Computed values

Sr2ScO3Cl (space group P4/nmm) | r²SCAN with spin–orbit coupling | spin splitting ΔEVB 0.00 meV | VB spin-splitting coefficient α 0.00 eV Å | spin-orbit-induced spin splitting in the conduction band 0.00 meV | conduction-band spin-splitting coefficient α 0.00 eV Å